Calculated properties

Compound	Symmetry	System	Theory	Theoretical minimum direct band gap [eV]
vacancy-ordered double perovskite cesium titanium(IV) chloride	-	-	HSE06	3.630
Al3NP2	P3m1	(0001) biaxial strain, ε = +1.5%	B3LYP	1.533